First-principles data

Calculations on phi-AgIn2 (I4/mcm) with GGA-PBEsol yield an electronic density of states near the Fermi level (within about 0.2 eV) of 0.390 states/eV per atom.
With GGA-PBEsol, we obtain for orthorhombic iridium monosilicide an electronic density of states near the Fermi level (within about 0.2 eV) of 0.365 states/eV per atom.